Calculated properties

HfTiS<sub>4</sub> (P2/m) / r2SCAN+D3(BJ) / directionally averaged hole effective mass (harmonic mean): 0.640 m_0
HfZrSiGeO8 (I-4m2) / RPBE / conduction-band effective mass: 0.63 m_0
PtTe, (10-10) thin film, about 7 Å thick, with Se for the outermost Te / GGA-PBEsol / DOS near E<sub>F</sub> (about ±0.2 eV): 0.642 states/eV per atom
GeBiSbSe4 (R3m), sheet, 1 layer / r2SCAN+rVV10 (remark: doubtful) / IP: 5.12 eV
face-centered cubic Au / GGA-PBE / DOS near E<sub>F</sub> (about ±0.4 eV): 0.321 states/eV per atom / Hill shear modulus: 23.56 GPa / aggregate Young's modulus Y (VRH): 66.94 GPa / single-crystal elastic constant C11: 157.8 GPa / single-crystal elastic constant C12: 131.6 GPa / single-crystal elastic constant C44: 34.90 GPa; vs measured: shear modulus = 27 GPa (approximate value), Young's modulus = 79 GPa (annealed), C11 = 186 GPa (single crystal, 298 K, adiabatic), C12 = 157 GPa (single crystal, 298 K, adiabatic), C44 = 42 GPa (fcc, 298 K)
GaN, (110) thin film, about 10 Å thick, with Sc for the outermost Ga / GGA-PBEsol / calculated E<sub>g</sub>^dir: 1.192 eV
Ag2CuSn (Pmmn), (100) surface, 9.4 Å film / GGA-PBEsol (remark: doubtful: it includes the strain energy of another functional's geometry) / E<sub>surf</sub>: 0.87 J m-2
ZrSe<sub>2</sub> (P2<sub>1</sub>/c) / HSE / calculated energy band gap: 0.86 eV; vs measured: ZrSe2 (P-3m1): band gap = 1.2 eV